With DFT (r2SCAN), we obtain for a dilute Ga solute in Ti3SiN2 in P63/mmc (remark: it replaces Si; with a chemical potential of -0.39 eV for the replaced atom) a heat of solution from its element of -0.54 eV.